## monoclinic Li2GeTe3 (space group Cc)
WC results
remark: doubtful: it includes the strain energy of another functional's geometry
formation energy: -0.47 eV/atom

## tetragonal MgCd2S2Se (space group I4mm)
DFT-r2SCAN results
formation energy: -0.97 eV/atom

## GaBAs2 (space group P-4m2)
DFT-PBEsol results
formation energy: 0.02 eV/atom

## monoclinic RbVS2O8 (space group C2/m)
DFT-PBEsol results
formation energy: -1.83 eV/atom

## trigonal Ca2NiPtO6 (space group P-3m1)
DFT-HSE06 results
remark: doubtful: it includes the strain energy of another functional's geometry
formation energy: -1.56 eV/atom

## tetragonal Pt4GeSi (space group P4/mmm)
RPA@r²SCAN results
formation energy: -0.52 eV/atom

## LiBi3O8 (space group C2/m)
DFT-r2SCAN results
remark: doubtful: two programs disagree under PBEsol
formation energy: -0.85 eV/atom

## monoclinic BaAgBiS3 (space group P2_1/m)
SCAN results
remark: doubtful: it includes the strain energy of another functional's geometry
formation energy: -1.01 eV/atom

## monoclinic Si3GeC4 (space group Cm), ordering with Cm symmetry, 42% of pairs unlike
PET-MAD-S 1.6 (machine-learned potential) results
formation energy: -0.16 eV/atom

## tetragonal Ba2Au3Pb4As (space group P-4m2)
PET-MAD-S 1.6 (machine-learned potential) results
formation energy: -0.50 eV/atom

## Ca5Te4Se (space group C2/m)
DFT-HSE06 results
remark: doubtful: it includes the strain energy of another functional's geometry
formation energy: -1.90 eV/atom

## RbPbI3 (space group R-3c)
DFT-PBEsol results
formation energy: -1.14 eV/atom

## AgCu8 (space group R-3)
DFT-r2SCAN results
formation energy: 0.05 eV/atom

## trigonal TaNbInGe (space group P-3m1)
DFT (LDA) results
remark: doubtful: it includes the strain energy of another functional's geometry
formation energy: 0.10 eV/atom

## rhombohedral ScZr2Rh4Zn (space group R-3m)
rMS-RPBEl results
remark: doubtful: it includes the strain energy of another functional's geometry
formation energy: -0.84 eV/atom

## trigonal SnHf2S5Te (space group P3m1)
r²SCAN+D3(BJ) results
formation energy: -1.04 eV/atom

## Sc4SnC2Se (space group P-6m2)
DFT-HSE06 results
remark: doubtful: it includes the strain energy of another functional's geometry
formation energy: -1.09 eV/atom

## cubic Hf2Pt6B (space group Fm-3m)
GAM results
formation energy: -0.66 eV/atom

## Rb2Ag6SnGe (space group R3m)
DFT (LDA) results
remark: doubtful: it includes the strain energy of another functional's geometry
formation energy: 0.07 eV/atom

## tetragonal W2NbAl5 (space group I4/mmm)
PET-OMAD-S (machine-learned potential) results
formation energy: -0.13 eV/atom

## rhombohedral Hg4CdSe2Te3 (space group R3m)
DFT-HSE06 results
remark: doubtful: it includes the strain energy of another functional's geometry
formation energy: -0.35 eV/atom

## orthorhombic YAu4In (space group Cmmm)
PET-OMat-S (machine-learned potential) results
formation energy: -0.43 eV/atom

## monoclinic Ta5W3N6 (space group C2/m)
DFT-HSE06 results
formation energy: -0.66 eV/atom

## NbSeS (space group P-3m1), P-3m1 order with 12% unlike pairs
rev-vdW-DF2 results
formation energy: -1.02 eV/atom